compound, symmetry, case, method, remark, result
theta-aluminium oxide, -, complex formed by substitutional Hf on the Al site and H at an interstitial site (Hf_{Al}–Hᵢ), DFT (r2SCAN), -, (2+/0) defect level above the top of the valence band 2.53 eV; (0/−) defect level above the top of the valence band 5.28 eV; (−/2−) defect level above the top of the valence band 5.75 eV
zinc-blende indium(III) phosphide, -, "W interstitial migration, charge state +1, unpaired electrons: 1", RPA+ on HSE06's orbitals, "The search reached its limit of time before it had tried every likely hop, so a lower path is likelier than usual; If the spin changes on the way, to 3 unpaired electrons, the barrier in r2SCAN could be as low as 0.95 eV; If the spin changes on the way, to 3 unpaired electrons, the barrier in HSE06 could be as low as 0.78 eV", migration barrier in all three dimensions 1.22 eV
podlesnoite (BaCa₂(CO₃)₂F₂), -, "(1 1 0) face, top layer a half layer of Ba, then 2 O", DFT (r2SCAN), -, energy of filled surface states above the top of the valence band 0.13 eV; average surface stress (fxx + fyy)/2 (positive in tension) 0.2 N/m
scheelite thorium germanate(1 1 0) surface, -, "top layer 2 O, then ThGe", DFT (r2SCAN), -, surface energy per unit area 1.26 J/m²
enargite (Cu₃AsS₄), -, "As/Cu site exchange, charge: 0", DFT (r2SCAN), -, ΔE for site exchange of a nearby atom pair 1.97 eV
Mn2Co21B6, Fm-3m, "(100) surface, ending in 2 Mn over B and, on the other side, ending in B over 4 Co", DFT (r2SCAN), -, average surface energy 2.58 J/m²; azimuthally averaged mean surface stress (tensile > 0) 1.1 N/m
ZnBeSi₂N₄, I-4, "substitutional P on the Si site (P_{Si}), site 2b at 0 0 0.5, in the growth that favours it most", r2SCAN with HSE06 band edges, -, defect formation energy at the valence band maximum (q = +1) -2.42 eV; defect formation energy at the valence band maximum (q = 0) 2.29 eV
Cu₂MnSiSe₄(1 2 0) surface, Pmn2₁, "top layer CuSe, then MnSe and Se, from the bulk band edges", DFT (r2SCAN), -, VBM depth below vacuum 5.05 eV
CdZn₄Se₄S(0 1 0) surface, Imm2, "top layer Se, then Zn and Zn, from the bulk band edges", DFT (r2SCAN), -, VBM depth below vacuum 6.04 eV
NaReO₂F₄, P-42₁m, -, r2SCAN+rVV10, -, exfoliation energy (E_exf) 16.8 meV/Å²; energy cost per atom of exfoliating a layer 25 meV/atom; monolayer E_vac − E_VBM 9.43 eV; electron affinity EEA of the free-standing monolayer 5.64 eV
bixbyite In2O3, Ia-3, "Sr on In's site, site 8a at 0 0 0, in the growth that favours it most", r2SCAN with HSE06 band edges, -, formation energy ΔEf with the Fermi level at the center of the bandgap 2.34 eV
zinc diselenite, Pbcn, "O self-interstitial (Oᵢ), in equilibrium with the phases into which the crystal would decompose", r2SCAN with HSE06 band edges, further charges may be stable, defect formation energy at the valence band maximum (q = 0) 2.63 eV; defect formation energy at the valence band maximum (q = -1) 4.68 eV; defect formation energy at the valence band maximum (q = -2) 6.75 eV
Y₅ScIn₆(0 1 1) surface, Immm, "top layer a half layer of Y, then In, Y and In", DFT (r2SCAN), -, average surface stress (fxx + fyy)/2 (positive in tension) 1.2 N/m
palladium(II) oxychloride(1 0 1) surface, I4₁/amd, "top layer a half layer of Pd, then Cl", DFT (r2SCAN), -, Δz of surface Pd (positive away from the slab center) -0.45 Å
Ag2InBS4, I-4, "(101) surface, ending in S over B, S and In, from the bulk band edges", DFT (r2SCAN), -, VBM depth below vacuum 5.99 eV
molybdic oxide, P6₃/m, substitutional Nb on the Mo site (Nb_{Mo}), r2SCAN with HSE06 band edges, -, (2+/+) defect level above the top of the valence band 1.19 eV; (2+/+) defect level below the bottom of the conduction band 3.13 eV; (+/0) defect level above the top of the valence band 1.65 eV; (+/0) defect level below the bottom of the conduction band 2.67 eV; (0/−) defect level above the top of the valence band 1.69 eV; (0/−) defect level below the bottom of the conduction band 2.63 eV